AlN(0001) with 0.75 F per top-layer Al atom, surface Al atom (bonded to F and 3 N; 1.7 Å below the adsorbate-free surface's top heavy atom) beside intact adsorbed acetic acid, θ = 1.00 nm⁻²
functional: r2SCAN ΔSCF on r2SCAN+rVV10 geometries
remark: its lab check passed, but had no case like this; the slab has an unscreened polarization field; the slab's own field lowers the top's lines by roughly 0.55 eV against the substrate's; its calibration, in a metal, may not carry over; a bond of the surface opens
core-level Al 2p3/2 binding energy (from the vacuum level of the adsorbate-free surface, calibrated to one measured line): 79.74 eV

hafnon (hafnium(IV) silicate), nearest-neighbor P_Si–Va_O pair, charge -3, C1 symmetry, atom: the defect's P, with 1 O and 1 Hf as neighbours
functional: r2SCAN
on-site force constant (stiffest axis, with all other atoms held): 32.1 eV/Å²
on-site force constant (middle axis, with all other atoms held): 14.3 eV/Å²
on-site force constant (softest axis, with all other atoms held): 5.67 eV/Å²

adsorbate-free Pt(111), reaction WF6 → WF5* + F* (dissociative adsorption), slab model with a 1.07 nm² lateral cell
functional: transition-state theory on rev-vdW-DF2//r2SCAN+rVV10
remark: r2SCAN+rVV10 missed its lab check on barriers; a higher saddle may lie on the way; its electronic state is in doubt
log10 of the rate of crossing the barrier in s⁻¹ (from the gas at 1 Torr, per free site, 100 °C): -12.2
log10 of the rate of crossing the barrier in s⁻¹ (from the gas at 1 Torr, per free site, 200 °C): -9.3
log10 of the rate of crossing the barrier in s⁻¹ (from the gas at 1 Torr, per free site, 300 °C): -7.3
log10 of the rate of crossing the barrier in s⁻¹ (from the gas at 1 Torr, per free site, 400 °C): -5.9
log10 of the rate constant of crossing the barrier in s⁻¹ (from the adsorbed state, 100 °C): -4.2
log10 of the rate constant of crossing the barrier in s⁻¹ (from the adsorbed state, 200 °C): -0.8

In-Ga-O in the amorphous phase (In:Ga at. ratio 1:2), Ga atom (bonded to 5 O; 3.93 Å from the defect) at interstitial H (charge -1; as a hydroxyl; nearest metals Ga at 2.4 Å, Ga at 2.5 Å, Ga at 2.8 Å, In at 2.9 Å and In at 3.2 Å)
functional: LAK on r2SCAN geometries
remark: such values missed their lab check; a learned potential made the glass; metals trap two of the electrons, and in HSE06 such forms are almost never as stable as charge +1; includes a lasting rearrangement of the glass
quadrupole coupling C_Q of ⁷¹Ga: 9.8 MHz

Ga-Zn-O in the amorphous phase (Ga:Zn at. ratio 1:1), O atom (bonded to 1 Ga and 3 Zn; 2.83 Å from the defect) at an O vacancy holding two H (charge +2; as one H on metal and a hydroxyl; the missing O was bonded to 2 Ga and 1 Zn; nearest metals Ga at 1.5 Å, Zn at 2.4 Å, Ga at 2.5 Å, Zn at 3.1 Å and Zn at 3.3 Å)
functional: LAK on r2SCAN geometries
remark: such values missed their lab check; a learned potential made the glass; the sign means little, as η is near 1
quadrupole coupling C_Q of ¹⁷O: -2.00 MHz

single Cs atom on freestanding monolayer 1H-WSe₂ with one W and three adjacent Se atoms removed from the upper face
functional: HSE06+rVV10 on r2SCAN+rVV10 geometries
remark: the same calculation in r2SCAN+rVV10 missed its lab check
binding energy (at its deepest site, against the free atom, positive if bound): 2.95 eV
energy relative to an adatom on the pristine sheet (at its deepest site): -1.54 eV

single zinc atom on the ruthenium (0001) surface covered by a full monolayer of hydrogen at fcc hollow sites
functional: transition-state theory on r2SCAN+rVV10
remark: this method missed its lab check on barriers
rate per path of hopping in the easiest direction (25 °C): 6.7e+08 s⁻¹
rate per path of hopping in the easiest direction (100 °C): 4.3e+09 s⁻¹
rate per path of hopping in the easiest direction (250 °C): 3.6e+10 s⁻¹
rate per path of hopping in the easiest direction (400 °C): 1.2e+11 s⁻¹

Cu(100) covered with a layer of atomic H, H areal density 15.4 atoms nm⁻²
functional: RPBE on rescaled rev-vdW-DF2 geometries
remark: the same calculation in rev-vdW-DF2 missed its lab check on pure metals
mean adsorption energy per H atom (H taken from gaseous ½ H2, negative if exothermic): 0.12 eV

vapor-phase conversion of Ta(CH₃)₃Cl₂ and CH₃ into Ta(CH₃)₃Cl and CH₃Cl by an abstraction mechanism
functional: PBE0-D3(BJ)//ωB97X-D3(BJ)
remark: the same calculation in ωB97M-V missed its lab check on transition metals' reaction enthalpies; strong spin-orbit coupling is left out
reaction enthalpy at 298 K: 69.3 kJ/mol

polar Pca2₁ Hf₀.₂₅Zr₀.₇₅O₂ containing Sc on 12.5% of cation sites together with compensating O-site vacancies on 3.12% of O sites, zero stress, single Zr₂₁Hf₇Sc₄O₆₂ SQS cell, homogeneous polarization switching with polar and spacer layers interchanged
functional: PBEsol
remark: not checked against measurements
switching barrier: 31.1 meV per formula unit
energy of the reversed state relative to the start, with the dopants left in place: 27.5 meV per formula unit
spontaneous polarization (half the charge switched along c): 40.0 μC/cm²

a-InGaZnO (In:Ga:Zn = 1:4:1), O atom (bonded to 2 Ga and 1 Zn; to 2 Ga and 2 Zn without the defect; 2.62 Å from the defect) at an O vacancy holding one H (charge -1; as H on metal; the missing O was bonded to 1 In, 1 Ga and 2 Zn; nearest metals Zn at 1.9 Å, Zn at 2.0 Å, Ga at 2.2 Å, In at 2.2 Å and Ga at 3.4 Å)
functional: LAK on r2SCAN geometries
remark: such values missed their lab check; a learned potential made the glass; metals trap two of the electrons, and in HSE06 such forms are almost never as stable as charge +1; includes a lasting rearrangement of the glass
quadrupole coupling C_Q of ¹⁷O: 4.80 MHz

clean h-La₂O₃(0001) surface, ordered monolayer of the thiol C12H26S (R-SH → RS* + H*, R = dodecyl, H* on a surface anion), coverage 2.99 molecules nm⁻², 2 per surface cell
functional: rev-vdW-DF2
remark: includes a rearrangement of the surface
number of gauche bonds in the tails: 0 per cell
mean number of bonds to the surface: 2.5 per molecule
mean bond length from the molecule's S to the surface's La: 3.07 Å

lone V ad-atom on Ni(111)
functional: RPBE
remark: the same calculation in r2SCAN+rVV10 missed its lab check on barriers; functionals disagree on its spin
hopping diffusion barrier in the easiest direction: 0.078 eV

low-cristobalite SiO₂(101) with 4.9 single silanol groups per square nanometre, reaction O-Si(OEt)3* → O-SiH(OEt)2* + MeCH=O (β-hydride elimination; following O-H* + Si(OEt)4 → O-Si(OEt)3* + EtOH; the grafted Si is bonded to one O of the surface), slab model with a 1.63 nm² lateral cell
functional: r2SCAN+rVV10
length of the new Si-H bond in the product: 1.47 Å

alpha-aluminum(III) oxide in R3̄c, nearest-neighbor Y_Al–Oᵢ pair, charge +1, spin 1/2, about C1 symmetry, nucleus: O with 3 Al at 1.85 to 1.98 Å and 1 Y at 2.31 Å, 3.34 Å from the atom with the most spin
functional: r2SCAN on HSE06 geometries
remark: in a test radical the isotropic part was over 25% off the all-electron value
isotropic ¹⁷O hyperfine coupling a: -15.8 MHz
axial ¹⁷O hyperfine coupling b (A∥ = a + 2b): -10.6 MHz

a-InGaZnO (In:Ga:Zn = 3:1:2), Zn atom (bonded to 4 O; 3.57 Å from the defect) at an O vacancy holding one H (charge -1; as H on metal; the missing O was bonded to 1 In and 2 Zn; nearest metals Zn at 1.8 Å, In at 1.9 Å, Zn at 1.9 Å, In at 3.1 Å and Ga at 3.5 Å)
functional: HSE06 on r2SCAN geometries
remark: such values missed their lab check; a learned potential made the glass; it may ionize in a larger cell; metals trap two of the electrons, and in HSE06 such forms are almost never as stable as charge +1
quadrupole coupling C_Q of ⁶⁷Zn: -29.7 MHz

shorted FeCAP made of (001)-oriented Pca21 ZrO₂ and Ru(0001) electrodes, 8 cation planes thick, hcp Ru strained to fit the film, abrupt single-domain model, polarization counted from cubic fluorite, polarized from bottom to top, with one O moved from the film's outermost layer into the electrode at the bottom interface, one per 80 Å², neutral cell, planes counted from the interface that the polarization points away from
functional: r2SCAN+rVV10
remark: not checked against measurements; the electrode is strained by up to 5.5%
density of states at the Fermi level in cation plane 7: 0.0060 per eV per cation
density of states at the Fermi level in cation plane 8: 0.13 per eV per cation

supported Mn_5 cluster on bare InP(110), most favorable lying-down configuration
functional: r2SCAN+rVV10
remark: the flat form isn't level
shortest Mn-Mn distance within the cluster: 2.72 Å
shortest distance to a surface P atom: 2.40 Å
net Bader charge on the cluster: 3.01 e
net Hirshfeld spin moment on the cluster: 4.1 μB
adhesion energy against the free cluster frozen in this shape (positive if bound): 10.45 eV

NiAl (nickel monoaluminide) in Pm3̄m, randomly distributed substitutional Mg on Al sites, concentration 12% on the aluminum sublattice, 6.1 per 100 sites overall, frozen ions, orientationally averaged
functional: r2SCAN + Kubo-Greenwood on PBEsol geometries
residual resistivity: 4.0 μΩ cm
residual resistivity per defect concentration: 0.65 μΩ cm per % of sites

β-Si3N4(0001) with 6.0 NH2 and 6.0 NH per nm², band of the antisymmetric Si-N stretch of NH bonded to two Si (one mode per cell) at the reacting site after the step N-H* + SiPh(OMe)3 → N-SiPh(OMe)2* + MeOH, 1.5 nm² cell
functional: PBEsol
remark: not checked against measurements; the product may have lower forms; rough, from few k-points
infrared intensity (per cell, summed over both in-plane directions): 47 km/mol

gas-phase dissociative electron attachment e⁻ + MgCp(SiH3) → Mg(SiH3) + Cp⁻
functional: PBE0-D3(BJ)//ωB97X-D3(BJ)
remark: not checked against measurements
thermochemical threshold energy at 0 K: 1.78 eV

monoclinic (P21/c) Hf₀.₅Zr₀.₅O₂ where Ta occupies 12.5% of the cation sites and N occupies 6.25% of the anion sites, stress-free, Hf₁₄Zr₁₄Ta₄O₆₀N₄ SQS supercell, one configuration
functional: HSE06 on r2SCAN+rVV10 geometries
remark: not checked against measurements
energy relative to the polar Pca21 phase: -79.4 meV per formula unit

aqueous oxidation of the Ge-Si bond of Ge(OH)2-Si on an edge of a ten-atom cage cut from silicon and capped with H, as on a (100) face, with Si elsewhere (a cluster model of SiGe) by H2O2, multistep oxidation in 1 M etchant with 3 extra explicit solvent waters
functional: PBE0-D3(BJ)/SMD//B3LYP-D4
remark: this method missed its lab check; ωB97M-V's barriers for Ge and SiGe are far above those from measured etch rates
Gibbs energy barrier at 25 °C (largest rise from the reactants or any minimum reached first): 79.5 kJ/mol
log10 of the Eyring rate per bond in s⁻¹ (25 °C, 1 mol/L of etchant): -1.1

interstitial H in non-crystalline In-Sn oxide of metal ratio In:Sn = 5:1, site-averaged, Fermi level at the conduction band minimum (n-type limit), ½H₂ reference
functional: HSE06
remark: a learned potential made the glass; not checked against measurements
formation energy (charge +1): -1.34 eV
formation energy (charge -1, counting only the hydride at -1): 1.63 eV